{"formula": "GeSiO4", "sg": "P2_1", "xc": "r2SCAN", "calculated band gap [eV]": 5.0}
{"formula": "Mg2Cd2ZnHgTe6", "sg": "P1", "xc": "PBE0", "calculated band gap [eV]": 2.3}
{"formula": "Sr2OSe", "sg": "R-3m", "case": "lattice fixed to that of Sr2OTe", "xc": "PBE0@PBE", "calculated band gap [eV]": 3.3}
{"formula": "GaAl2N2Sb", "sg": "P2_1", "xc": "HSE06@PBE", "calculated band gap [eV]": 1.2}
{"formula": "B3Sb2As", "sg": "Imm2", "case": "biaxially strained by +0.75% in the (001) plane", "xc": "HSE06+D3(BJ)", "calculated band gap [eV]": 1.3}
{"formula": "RuFeNiAl", "sg": "F-43m", "case": "+1.6% axial strain in the [111] direction", "xc": "LDA", "calculated band gap [eV]": 0.0}
{"formula": "Rb2O6BrCl", "sg": "Cm", "xc": "r2SCAN", "calculated band gap [eV]": 4.3}
{"formula": "TlBe2BO3F2", "sg": "R32", "xc": "GLLB-SC", "calculated band gap [eV]": 7.9}
{"formula": "LuTlPI", "sg": "R3m", "case": "biaxially strained by -3.6% in the (0001) plane", "xc": "PBEsol", "calculated band gap [eV]": 1.7}
{"formula": "Hf3Ti2NbN6", "sg": "Amm2", "case": "+4.5% uniaxial strain along [100]", "xc": "r2SCAN", "calculated band gap [eV]": 0.0}
{"formula": "LaYIn2O6", "sg": "P3m1", "case": "external pressure of 9 GPa", "xc": "HSE06@PBE", "calculated band gap [eV]": 3.0}
{"formula": "In2GaSb3", "sg": "Pm", "case": "+1.5% axial strain in the [001] direction", "xc": "PBE", "calculated band gap [eV]": 0.0}